Calculations on the reaction Zr(CH3COO)4* + 4 H* (on O) → Zr vacancy holding 4 H + Zr(CH3COO)4(g) at a top Zr atom (originally bonded to 6 O) on bare monoclinic ZrO2(-111) (1.33 nm² cell) with rev-vdW-DF2//r2SCAN+rVV10 (remark: not checked against measurements; a state may be metastable) yield a desorption energy of the etch product of 4.38 eV. With rev-vdW-DF2//r2SCAN+rVV10, we obtain for the reaction AlBr* + 2 F* → Al vacancy + AlF2Br(g) at a top Al atom (originally bonded to 6 F) on α-AlF3(01-12) at the hexacoordinated surface site (1.92 nm^2 surface supercell) (remark: not checked against measurements) a desorption energy of the etch product of 4.67 eV.